crystal  case  functional  remark  result
amorphous Al2O3 with 7.2 OH per nm²  reaction O-[C4H12NSi]* + MoO2Br2 → O-MoOBr2(O[C4H12NSi])* at a full inhibitor layer of bis(dimethylamino)dimethylsilane (bound by SiMe2(NMe2)2 + H* → SiC4H12N* + C2H7N; 1.8 per nm²), less one molecule per cell,, 1.11 nm² cell, gas at 10 Pa  transition-state theory on HSE06-D3(BJ)//r²SCAN+rVV10  not checked against measurements; an unconfirmed saddle; one patch of a glass that a learned potential made; other bonds change too; the slab has a lower form; with estimated vibrations  log10 of the rate constant of the reaction from the adsorbed state in s⁻¹ (400 °C) 0.7
amorphous SiO2 with 4.1 OH per 100 Å² of surface  reaction O-H* + AlMe2(OiPr) → O-AlMe(OiPr)* + CH4 (AlMe2(OiPr) = isopropoxodimethylaluminium) at a full inhibitor layer of (dimethylamino)trimethylsilane (bound by SiMe3(NMe2) + H* → SiC3H9* + C2H7N; 2.8 per nm²), 1.45 nm² cell, gas at 10 Pa  transition-state theory on HSE06-D3(BJ)//r²SCAN+rVV10  not checked against measurements; one patch of a glass that a learned potential made; the slab has a lower form; with estimated vibrations  log10 of the rate constant of the reaction from the adsorbed state in s⁻¹ (250 °C) -0.1